Computed values

* clean monoclinic ZrO2(-111) surface, ligand transfer O* + SiF4 → O-SiF3* + F*, which hands F to a top Zr atom (originally bonded to 6 O), 1.33 nm² cell: rev-vdW-DF2//r²SCAN+rVV10 (remark: not checked against measurements) initial-state adsorption energy E_ads (negative values indicate binding) -1.58 eV, reaction energy relative to the separated reactants -1.75 eV
* 2×1-reconstructed Ge(001), otherwise H-terminated, reaction SnCl2(g) → SnCl2* (addition to dangling bonds; the Sn atom bridges the two sites) at the two atoms of one dimer (bare Ge and bare Ge), 2.56 nm² cell: HSE06-D3(BJ)//r²SCAN+rVV10 with a ωB97M-V cluster correction (remark: not checked against measurements; one of the step's bonds has already formed) binding energy before reaction (negative if bound) -1.94 eV
* otherwise pristine GaAs(001)-(2×4)β2, reaction AsH3(g) + CH3* → AsH2* + CH4(g) (exchange with a surface group; the molecule's H atom bonds to the surface group's C atom, and the rest of the molecule stays on the surface) at a surface Ga atom at the trench's edge, a neighbouring As bears H, 2.55 nm² cell: RPBE//r²SCAN+rVV10 (remark: not checked against measurements) binding energy before reaction (negative if bound) 0.04 eV, net reaction energy including product desorption, from separated reactants to separated products -0.32 eV, reaction energy at the most stable site found, from separated reactants to separated products -0.84 eV, product-complex energy relative to the separated reactants (products adsorbed, not yet desorbed) -0.15 eV, desorption energy of the volatile product -0.17 eV
* hydroxylated alpha-Al2O3 (0001) surface with 15.3 bridging OH groups per square nanometre, reaction O-H* + SbCl3 → O-SbCl2* + HCl (first ligand exchange), 1.37 nm² cell: RPBE//r²SCAN+rVV10 (remark: not checked against measurements) binding energy before reaction (negative if bound) -0.06 eV, net reaction energy including product desorption, from separated reactants to separated products 0.61 eV, reaction energy at the most stable site found, from separated reactants to separated products 0.43 eV, product-complex energy relative to the separated reactants (products adsorbed, not yet desorbed) 0.52 eV, desorption energy of the volatile product 0.09 eV
* α-cristobalite SiO2(101) with 4.9 single silanols per nm², reaction O-H* + ReF6 → O-ReF5* + HF (first ligand exchange), 1.63 nm² cell: HSE06-D3(BJ)//r²SCAN+rVV10 with a ωB97M-V cluster correction (remark: not checked against measurements) binding energy before reaction (negative if bound) -0.35 eV, net reaction energy including product desorption, from separated reactants to separated products -0.47 eV, product-complex energy relative to the separated reactants (products adsorbed, not yet desorbed) -0.32 eV, desorption energy of the volatile product -0.15 eV
* pristine MgO(100) surface, ligand transfer O* + POCl3 → O-POCl2* + Cl*, which hands Cl to a top Mg atom (originally bonded to 5 O), 1.41 nm² cell: r²SCAN+rVV10 (remark: not checked against measurements; a surface atom is also pulled from its site) initial-state adsorption energy E_ads (negative values indicate binding) -1.31 eV
* clean (110) face of AlSb, reaction AsH2C(CH3)3(g) → AsHC(CH3)3* + H* (dissociative adsorption; AsHC(CH3)3 goes to the Al atom and H to the Sb atom) at two bonded surface atoms (bare Al and bare Sb), 1.61 nm² cell: RPBE//r²SCAN+rVV10 (remark: not checked against measurements) binding energy before reaction (negative if bound) -0.28 eV, reaction energy from separated reactants to product 0.23 eV
* β-Si3N4(0001) terminated with 6.0 NH2 and 6.0 NH groups per nm², reaction N-H* + Ta(OEt)5 → N-Ta(OEt)4* + EtOH (first ligand exchange), 1.50 nm² cell: HSE06-D3(BJ)//r²SCAN+rVV10 with a ωB97M-V cluster correction (remark: not checked against measurements) initial-state adsorption energy ΔE_ads (negative if energetically favourable) -1.54 eV, reaction energy after byproduct desorption, relative to the separated reactants -0.36 eV, reaction energy ΔE from non-interacting reactants to adsorbed products, desorption not included -0.92 eV, energy of desorption of the volatile reaction product 0.56 eV
* hydrogen-passivated Si0.5Ge0.5(100)-2×1 surface with a single H bonded to every dimer atom, etch step (*Ge)2(*SiH)Ge• + CF3I(g) → (*Ge)2(*SiH)GeI + CF3(g) (the dangling bond taking I from CF3I), 1.22 nm² cell: HSE06-D3(BJ)//r²SCAN+rVV10 with a ωB97M-V cluster correction (remark: not checked against measurements; one random arrangement of the alloy) binding energy of the reactant to the surface (negative if bound) -0.39 eV, reaction energy ΔE_r (free reactants → free products) -0.37 eV, adsorbed product complex energy with respect to the isolated reactants -0.48 eV, E_des of the gaseous product 0.11 eV
* clean (110) face of InSb, reaction CBr4(g) → CBr3* + Br* (dissociative adsorption; CBr3 goes to the Sb atom and Br to the In atom) at two bonded surface atoms (bare In and bare Sb), 1.80 nm² cell: RPBE//r²SCAN+rVV10 (remark: not checked against measurements) binding energy before reaction (negative if bound) 0.07 eV, reaction energy from separated reactants to product -1.02 eV
* dimer-reconstructed diamond(100)-(2×1) capped with one H per dimer atom, etch step (*C)2(*CH)CH + HF(g) → (*C)2(*CH)CF + H2(g) (HF replacing H), 1.01 nm² cell: r²SCAN+rVV10 (remark: not checked against measurements) binding energy of the reactant to the surface (negative if bound) -0.18 eV, reaction energy ΔE_r (free reactants → free products) 0.64 eV, adsorbed product complex energy with respect to the isolated reactants 0.59 eV, E_des of the gaseous product 0.05 eV
* clean GaAs(110), reaction PH3(g) → PH2* + H* (dissociative adsorption; PH2 goes to the Ga atom and H to the Bi atom) at two bonded surface atoms (bare Ga and bare Bi), 1.35 nm² cell: RPBE//r²SCAN+rVV10 (remark: not checked against measurements) binding energy before reaction (negative if bound) -0.14 eV, reaction energy from separated reactants to product 0.67 eV